## Li3CeBi2 [P-3m1], (10-10) surface, 12.1 Å film
r2SCAN meta-GGA results
net spin moment: 0.2 μ_B/atom

## SrMnTeO6 [P312]
HSE12 results
net spin moment: 0.3 μ_B/atom

## Cu2PdCo4Ni [P4/mmm]
DFT (PBEsol) results
net spin moment: 1.0 μ_B/atom

## Y3Fe2B2N3 [I4/mmm], (100) surface, 3.4 Å film
vdW-DF2 results
net spin moment: 0.4 μ_B/atom

## CePd2Al2In6 [C2/m]
HSE06 hybrid DFT results
net spin moment: 0.1 μ_B/atom

## IrCo5 (010) surface [Cm], film 6.4 angstroms in thickness
HSE06 hybrid DFT results
net spin moment: 1.8 μ_B/atom

## Co2NiAl4 [R3m], (11-20) surface, 6.8 Å film
r2SCAN meta-GGA results
net spin moment: 0.4 μ_B/atom

## LiCrSe2 [R-3m]
PBEsol+U+SOC results
net spin moment: 0.8 μ_B/atom